Formula, Symmetry, Functional, Atomic volume [Å³ per atom]
Nb2RhIr9, P4/mmm, DFT-r2SCAN, 14.6
tetragonal Ag₂MgGaS₄, "I4̄, #82", DFT-r2SCAN, 22.2